rutile magnesium fluoride (space group P4_2/mnm), substitutional Pb on the Mg site (Pb_{Mg}) by DD-RSH-CAM -> distance from the Pb atom to its nearest neighbour, F (charge +2) 2.01 Å, displacement of the Pb atom from the lattice site (charge +2) 0.00 Å, distance from the Pb atom to its nearest neighbour, F (charge +1) 2.16 Å, displacement of the Pb atom from the lattice site (charge +1) 0.02 Å, distance from the Pb atom to its nearest neighbour, F (charge 0) 2.31 Å, displacement of the Pb atom from the lattice site (charge 0) 0.13 Å